formula & space group & case & functional & remark & result \\
\hline
La2AlSi & Amm2 & -4.5% biaxial strain in the (010) plane & r2SCAN & - & a-axis length 6.640 Å; b 4.824 Å; cell length c 12.98 Å; theoretical density 5.320 g/cm³; average nearest-neighbor distance 2.827 Å; shortest Al nearest-neighbour distance 2.547 Å \\
InAlN2 & P3m1 & - & r2SCAN & - & directionally averaged hole effective mass (harmonic mean) 0.493 mₑ \\
Cs$_{2}$AgCl & Cmcm & - & r2SCAN & - & lowest zone-center optical phonon frequency (negative if imaginary) 17.11 cm-1 \\
Sr2YScPd4Zn4 & C2/m & - & HSE06 & - & mean atomic volume 22.0 A^3/atom \\
Pb3BeSSe3 & Cm & - & SG4 & - & effective mass of electrons 0.41 mₑ \\
BeCd$_{5}$S$_{4}$Te$_{2}$ & P3m1 & - & PBEsol & without LO-TO splitting & highest-frequency Γ mode without LO–TO splitting 563 cm-1 \\
Hf$_{2}$FeN & P6$_{3}$/mmc & - & r2SCAN & doubtful & E$_{form}$ -0.82 eV atom⁻¹ \\
Pd$_{3}$Ge & Fm$\bar{3}$m & - & LDA & - & density of states N(E) averaged over approximately E$_{F}$ ± 0.2 eV 0.447 states/eV per atom; ⟨v$_{F}$⟩ 7.538 10⁵ m/s \\
Mg$_{2}$WO$_{5}$ & Cmcm & - & PBEsol & - & median photon energy hν for optical transitions 6.430 eV \\
ZrPtS$_{3}$Se & Pm & - & vdW-DF-cx & - & mean atomic volume 20.8 A^3/atom \\
Zn3Al2S5Se & R3 & +1% biaxial strain in the (0001) plane & r2SCAN & - & mean atomic volume 21.5 A^3/atom \\
In$_{3}$Al$_{4}$As$_{4}$P$_{3}$ & R3m & - & SevenNet-0 (machine-learned potential) & - & bulk modulus B 60 GPa \\